Compound  Space group  System  Method  Remark  Result
CH3CHCH on the mixed aluminum/cobalt-terminated CoAl (110) surface  -  -  rev-vdW-DF2  this method missed its lab check  formation energy referenced to gas-phase CH4 and H2 1.95 eV
α-quartz SiO2  No. 154  Ga-for-Si substitution (Ga_Si), charge 0, spin 1/2, about C1 symmetry, nucleus: Si with 4 O at 1.60 to 1.62 Å, 4.06 Å from the atom with the most spin  DD-PBE0 on HSE06 geometries  HSE06, which gave the structure, may spread the hole too far  ∫(ρ↑ − ρ↓) dV over the atom's Voronoi cell 0.000 electrons
Ir(111): cyclo[CCH2CH2CHCCH2CH2CH]* → cyclo[CCH2CH2CHCCHCH2CH]* + H*  -  -  harmonic transition-state theory on r2SCAN+rVV10//rev-vdW-DF2  the same calculation in rev-vdW-DF2 missed its lab check on barriers  log10(k_1/s⁻¹), forward step, T = 200 °C 10.7; log10(k_1/s⁻¹), forward step, T = 300 °C 11.1; log10(k_1/s⁻¹), forward step, T = 400 °C 11.4; log10 of the site-normalized backward rate constant in s⁻¹ at unit coverages, 300 °C 6.4
a-In-Ga-O (cation ratio In:Ga = 3:1)  -  O atom (bonded to 4 In; 3.49 Å from the defect) at an O vacancy (charge 0; the missing O was bonded to 4 In; nearest metals In at 1.8 Å, In at 2.2 Å, In at 2.3 Å, In at 2.4 Å and Ga at 3.6 Å)  HSE06 on r2SCAN geometries  such values missed their lab check; a learned potential made the glass; the sign means little, as η is near 1  ¹⁷O quadrupole coupling C_Q (eQV_zz/h) 2.64 MHz
amorphous Ga-Zn oxide (Ga:Zn = 1:5)  -  O atom (neighbours Zn at 1.89 Å (which has 3 O), Ga at 1.89 Å (3 O), Zn at 2.08 Å (4 O), Zn at 2.10 Å (4 O); 2.57 Å from the defect) at an O vacancy (charge +1; the missing O was bonded to 1 Ga and 2 Zn; nearest metals Ga at 1.8 Å, Zn at 1.9 Å, Zn at 2.6 Å, Zn at 2.8 Å and Zn at 2.9 Å)  HSE06 on r2SCAN geometries  a learned potential made the glass; this form is never the stable one in HSE06  s-projected atomic spin population (PAW sphere) 0.007 electrons; p-orbital spin population in the atom's PAW sphere 0.044 electrons
gas-phase reaction Si(OMe)3(OtBu) → Si(OMe)2(OtBu) + OMe  -  -  CCSD(T)//PBE0-D3(BJ)  not checked against measurements  DH_298 (bond dissociation enthalpy) 526.6 kJ mol⁻¹
gas-phase dissociative ionization e⁻ + AlMe2Cl → AlMeCl + CH3⁺ + 2 e⁻  -  -  B2GP-PLYP-D3(BJ)//ωB97X-D3(BJ)  not checked against measurements  thermochemical threshold E_th(0 K) 13.24 eV
amorphous mixed oxide of indium, gallium and zinc in the atomic proportions 1:1:2  -  O atom (bonded to 1 Ga and 3 Zn; 2.96 Å from the defect) at interstitial H (charge +1; as a hydroxyl; nearest metals In at 2.5 Å, In at 2.6 Å, Zn at 2.7 Å, In at 2.8 Å and Zn at 2.8 Å)  LAK on r2SCAN geometries  such values missed their lab check; a learned potential made the glass  ¹⁷O quadrupole coupling C_Q (eQV_zz/h) 2.01 MHz